Calculations on Ir(MeCp)(cod) adsorbed on Ir(111) precovered with 1.2 (MeCp) per nm² (1.61 nm² cell, cod: 1,5-cyclooctadiene) with optB88-vdW//rev-vdW-DF2 (remark: the same calculation in rev-vdW-DF2 missed its lab check on clean surfaces) yield an adsorption energy (negative if bound) of -1.40 eV.

Calculations on the reaction Ru(C2H5)Cp(CO)2* → RuCp(CO)2* + C2H5* on Ru(10-11) with harmonic transition-state theory on rev-vdW-DF2 (remark: this method missed its lab check on barriers; further bonds break past the saddle) yield a log10 of the forward rate constant in s⁻¹ (200 °C) of 7.1, a log10 of the forward rate constant in s⁻¹ (300 °C) of 8.3, a log10 of the forward rate constant in s⁻¹ (400 °C) of 9.1, a log10 of the backward rate constant in s⁻¹ (300 °C, per site at unit coverages) of -5.6 and a log10 of the reaction probability per collision from the gas (300 °C) of 0.0.